Simulation summary

OH-terminated α-cristobalite SiO2(101) with 4.9 single Si-OH groups per nm², band of the O-H stretch of weakly hydrogen-bonded OH bonded to Si (the higher in wavenumber of 2 such; one mode per cell) at the reacting site before the step O-SiMe3* + Sn(NMe2)4 → O-Sn(NMe2)3* + SiMe3(NMe2) (earlier: SiMe3(NMe2) binds at O-H and loses NMe2 as HNMe2), 1.6 nm² supercell | rev-vdW-DF2 | mean length of the bonds involved in the stretch: 0.976 angstrom